First-principles data

* a-InGaZnO4 at a low density of 5.53 g/cm³, Ga atom (bonded to 5 O at 1.83 to 2.18 Å), defect-free, quenched sample 2: r²SCAN with semicore states (remark: such values missed their lab check; a learned potential made the glass) nuclear quadrupole coupling constant C_Q of ⁷¹Ga 21.9 MHz